Computed values

ZrMg [R-3m], (11-20) face, 10.6 Å film
functional: EAM (force field)
surface energy: 1.43 J m-2

BeZn2S2Se [P3m1], (11-20) surface, 5.6 Å film
functional: DFT-PBEsol
surface energy: 0.46 J m-2

AlAg [P-6m2], (11-20) face, 8.9 Å film
functional: DFT-PBEsol
remark: doubtful: it includes the strain energy of another functional's geometry
surface energy: 1.06 J m-2

Ga2CO [R3m], (11-20) surface, 8.2 Å film
functional: WC
remark: doubtful: it includes the strain energy of another functional's geometry
surface energy: 1.37 J m-2

MgSiO3 [C2/m], (100) face, 12.6 Å film
functional: rigid-ion Morse (force field)
surface energy: 0.89 J m-2

CoAg [R-3m], (11-20) surface, 8.0 Å film
functional: DFT-PBE
remark: doubtful: it includes the strain energy of another functional's geometry
surface energy: 1.30 J m-2

W6Ta [C2/m], (001) face, 21.1 Å film
functional: DFT-PBEsol
surface energy: 4.10 J m-2

rhombohedral Sb [R-3m], (10-11) face, 14.4 Å film
functional: DFT-PBE
surface energy: 0.30 J m-2

chalcopyrite SnZnAs2, (110) face, 8.3 Å film
functional: SCAN
remark: doubtful: it includes the strain energy of another functional's geometry
surface energy: 0.67 J m-2

Mo3TaN4 [P-3m1], (10-10) face, 12.3 Å film
functional: PET-OMAD-S (machine-learned potential)
surface energy: 1.92 J m-2

Pb2SSe [Pmn21], (100) surface, 4.3 Å film
functional: DFT (LDA)
remark: doubtful: it includes the strain energy of another functional's geometry
surface energy: 0.34 J m-2

RbBiO2 [C2/c], (001) surface, 10.1 Å film
functional: r2SCAN+D3(BJ)
surface energy: 0.45 J m-2

HgTe [F-43m], (110) face, 9.2 Å film
functional: DFT-r2SCAN
surface energy: 0.14 J m-2

PtTe [P63/mmc], (10-10) face, 11.0 Å film
functional: DFT-r2SCAN
remark: doubtful: it includes the strain energy of another functional's geometry
surface energy: 0.35 J m-2

LiGe [I41/a], (110) surface, 3.5 Å film
functional: PET-OMAD-S (machine-learned potential)
surface energy: 0.59 J m-2

InNi2Sb [Pmn21], (100) face, 3.8 Å film
functional: SevenNet-0 (machine-learned potential)
surface energy: 0.76 J m-2

HfMoCN [P3m1], (11-20) surface, 5.9 Å film
functional: PET-OMat-S (machine-learned potential)
surface energy: 2.40 J m-2

HfZr2N3 [I4/mmm], (110) surface, 6.9 Å film
functional: rev-vdW-DF2
remark: doubtful: it includes the strain energy of another functional's geometry
surface energy: 1.81 J m-2

Ga2NP [R3m], (11-20) face, 5.3 Å film
functional: optB88-vdW
remark: doubtful: it includes the strain energy of another functional's geometry
surface energy: 0.86 J m-2

delta-WN [P-6m2], (11-20) surface, 7.1 Å film
functional: DFT-PBEsol
surface energy: 2.18 J m-2

BPS4 [I-4], (100) face, 10.6 Å film
functional: PW91
remark: doubtful: it includes the strain energy of another functional's geometry
surface energy: 0.47 J m-2

Te8Se [C2], (100) face, 11.1 Å film
functional: DFT (LDA)
remark: doubtful: it includes the strain energy of another functional's geometry
surface energy: 0.28 J m-2

ordered AlAs0.5Sb0.5 [R3m], (11-20) face, 8.4 Å film
functional: DFT (LDA)
remark: doubtful: it includes the strain energy of another functional's geometry
surface energy: 0.76 J m-2

CdO [F-43m], (110) face, 7.2 Å film
functional: PBE+D3
surface energy: 1.04 J m-2
lab value: CdO (Fm-3m): mean surface energy 0.5 J/m² (rough surface enthalpy from heat of dissolution of powder, heat of solution calorimetry)

Rb2NaCoF6 [Fm-3m], (110) surface, 6.1 Å film
functional: rSCAN
remark: doubtful: it includes the strain energy of another functional's geometry
surface energy: 0.38 J m-2

ZrCs2PAs [Immm], (010) face, 10.7 Å film
functional: DFT-PBE
surface energy: 0.23 J m-2

Ga3As2Sb [Imm2], (010) surface, 18.8 Å film
functional: DFT (LDA)
remark: doubtful: it includes the strain energy of another functional's geometry
surface energy: 0.78 J m-2

stishovite (SiO2), (001) face, 4.0 Å film
functional: RPBE
remark: doubtful: it includes the strain energy of another functional's geometry
surface energy: 2.75 J m-2
lab value: SiO2 (amorphous): mean surface energy 0.26 J/m² (296 K, total surface energy (enthalpy), heat of solution)

wurtzite InAs, (11-20) face, 8.7 Å film
functional: PET-OMAD-S+D3(BJ) (machine-learned potential)
surface energy: 0.72 J m-2
lab value: InAs (F-43m): surface energy 0.43 J/m² (single crystal, (110) face, indentation)

PdTe2 [P-3m1], (10-10) face, 7.1 Å film
functional: PET-MAD-S 1.6 (machine-learned potential)
surface energy: 0.24 J m-2

hcp Rh [P63/mmc], (0001) surface, 11.0 Å film
functional: DFT-PBE
surface energy: 1.94 J m-2

NbLuO4 [P21], (001) face, 10.7 Å film
functional: LAK
remark: doubtful: it includes the strain energy of another functional's geometry
surface energy: 2.13 J m-2